Calculated properties

bare cubic TaN(100), distorted, surface Ta atom (bonded to 5 N, and to C of the adsorbate; 0.6 Å below the adsorbate-free surface's top heavy atom; one of 2 alike) beside intact adsorbed acetylacetone (enol), coverage 0.65 per nm² by r2SCAN+rVV10 (remark: the thin slab distorts; the surface is metastable, as it has a lower form; at best metastable, as a reacted form is lower) -> shortest bond length Ta-N 2.19 Å, longest bond length Ta-N 2.30 Å, bond length Ta-C (to the adsorbate) 2.31 Å